Simulation summary

an isolated pair of neutral S and La atoms, lowest electronic state found, relative to the separate atoms by scalar-relativistic CCSD(T) (remark: not checked against measurements) => interatomic potential at 0.9 Å 240.6 eV, interatomic potential at 1 Å 164.0 eV, interatomic potential at 1.1 Å 111.8 eV, interatomic potential at 1.2 Å 74.69 eV, interatomic potential at 1.3 Å 49.11 eV, interatomic potential at 1.4 Å 31.41 eV
neutral He atom interacting with a neutral Al atom in vacuum, zero of energy at infinitely separated atoms, lowest electronic state obtained by scalar-relativistic r2SCAN (remark: not checked against measurements) => interatomic potential at 0.05 Å 5440.6 eV, interatomic potential at 0.07 Å 3502.2 eV, interatomic potential at 0.1 Å 2113.8 eV, interatomic potential at 0.125 Å 1496.7 eV, interatomic potential at 0.15 Å 1105.3 eV, interatomic potential at 0.2 Å 658.6 eV
neutral Li atom interacting with a neutral Ti atom in vacuum, zero of energy at infinitely separated atoms, lowest electronic state obtained by scalar-relativistic PBE0 (remark: not checked against measurements) => interatomic potential at 1.3 Å 5.478 eV, interatomic potential at 1.4 Å 3.848 eV, interatomic potential at 1.5 Å 2.772 eV, interatomic potential at 1.6 Å 1.996 eV, interatomic potential at 1.8 Å 0.875 eV, interatomic potential at 2 Å 0.122 eV
neutral Kr atom interacting with a neutral Ir atom in vacuum, zero of energy at infinitely separated atoms, lowest electronic state obtained by scalar-relativistic LDA (remark: not checked against measurements) => interatomic potential at 0.35 Å 9416.6 eV, interatomic potential at 0.4 Å 6473.8 eV, interatomic potential at 0.45 Å 4562.4 eV, interatomic potential at 0.5 Å 3243.8 eV, interatomic potential at 0.6 Å 1707.0 eV, interatomic potential at 0.7 Å 972.7 eV